crystal, space group, case, theory, remark, defect formation energy [eV]
CsTe2O6, Fd-3m, "neutral cesium self-interstitial, 36-atom cell, from the pure elements", PET-OMat-S (machine-learned potential), -, 0.66
RuCoAl2, Pmm2, "neutral vacant ruthenium site (next to 8 Al), 24-atom cell, from the pure elements", MS-PBEl, doubtful: it includes the strain energy of another functional's geometry, 1.74
KLi6IrO6, R-3m, "neutral oxygen self-interstitial, 28-atom cell, from the pure elements", LDA, doubtful: it includes the strain energy of another functional's geometry, 0.24
MnCo2Ga3, P4/mmm, "neutral vacant cobalt site, 24-atom cell, from the pure elements", SevenNet-0 (machine-learned potential), doubtful: it relaxed to a cell whose proportions differ from the given one's by over 8%, 0.20
PbSe (lead monoselenide), P-3m1, "neutral vacant lead site, 36-atom cell, Pb-rich", LDA, doubtful, 1.47
Ba2Ag6As5, I4/mmm, "neutral vacant barium site, 26-atom cell, from the pure elements", r2SCAN+SOC, doubtful: it includes the strain energy of another functional's geometry, 3.82
MgPt6Sn, P4/mmm, "neutral vacant platinum site (next to 4 Mg and 8 Pt), 32-atom cell, from the pure elements", HSE06, doubtful: it includes the strain energy of another functional's geometry, 2.34
ordered In0.25Al0.75P, P-4m2, "neutral antisite indium on the aluminum sublattice (site 1 of 4), 32-atom cell, from the pure elements", PBEsol, -, 0.80
In7GaP7Sb, Cm, "neutral In vacancy (site 5 of 7), 32-atom cell, from the pure elements", MS-PBEl, doubtful: it includes the strain energy of another functional's geometry, 3.54
Zr2RuGe2, P4/mbm, "neutral ruthenium self-interstitial, 30-atom cell, from the pure elements", PET-MAD-S 1.6 (machine-learned potential), -, 0.55
WCrMn4, F-43m, "neutral antisite manganese on the tungsten sublattice, 24-atom cell, from the pure elements", PBEsol, "doubtful: the cells may differ in a second way, such as a distortion that only some of them made, so their differences needn't come from the stated change", 0.52
ZrSb, Cmcm, "neutral vacant antimony site (9-fold site), 36-atom cell, Sb-rich", SOGGA, doubtful: it includes the strain energy of another functional's geometry, 3.56
Ba8ZnGa2, P-1, "neutral gallium self-interstitial, 33-atom cell, from the pure elements", PET-MAD-S 1.6 (machine-learned potential), -, -0.72
Ba2TlNbO6, R-3, "neutral vacant barium site, 40-atom cell, from the pure elements", HSE06, doubtful: it includes the strain energy of another functional's geometry, 10.43
Ba2MgCu3As4, P-4m2, "neutral vacant arsenic site (site 2 of 3), 30-atom cell, from the pure elements", SevenNet-l3i5 (machine-learned potential), -, 0.53
Cd5S3Te2, Cm, "neutral S-on-Cd antisite (site 4 of 5), 30-atom cell, from the pure elements", vdW-DF3-opt2, doubtful: it includes the strain energy of another functional's geometry, 2.24